Computed values

Compound	Case	Theory	Remark	-1/-2 trap level above the valence band edge of amorphous Si3N4 [eV]
O vacancy in the near-interface region of a SiO2/Si3N4 heterostructure	interface 2, depth 4.1 Å into a-SiO2, 2 silicon neighbors	HISS	one site in one model; includes a wider rearrangement of the stack; not converged with the cell's size; the same calculation in HSE06 missed its lab check	2.94